According to DFT (r2SCAN), La2Cu2Al5Ga in Amm2 has a mean nearest-neighbour (NN) distance of aluminum for a coordination number of 4 of 2.599 angstrom.
According to DFT (r2SCAN), AlAs3Ga4P2 in Cm, No. 8 has a mean nearest-neighbour (NN) distance of aluminum for a coordination number of 4 of 2.400 angstrom and a mean nearest-neighbour (NN) distance of gallium for a coordination number of 4 of 2.422 angstrom.
At the hybrid DFT (HSE06) level, Al2As7Ga6Sb in Cm, No. 8 shows a mean nearest-neighbour (NN) distance of aluminum for a coordination number of 4 of 2.481 angstrom.
At the DFT (r2SCAN) level, Ca2AlGaO5 in P1 shows a mean nearest-neighbour (NN) distance of aluminum for a coordination number of 4 of 1.828 angstrom.
At the DFT (r2SCAN) level, Al2Ga3P2As3 in Cm shows a mean nearest-neighbour (NN) distance of aluminum for a coordination number of 4 of 2.412 angstrom and a mean nearest-neighbour (NN) distance of gallium for a coordination number of 4 of 2.424 angstrom.
At the hybrid DFT (HSE06) level, AlAs8Ga3In6P2 in C2, No. 5 shows a mean nearest-neighbour (NN) distance of aluminum for a coordination number of 4 of 2.482 angstrom and a mean nearest-neighbour (NN) distance of gallium for a coordination number of 4 of 2.472 angstrom.
According to DFT (r2SCAN), AlCa6Ga2Ir6 in Immm, No. 71 has a mean nearest-neighbour (NN) distance of aluminum for a coordination number of 4 of 2.518 angstrom.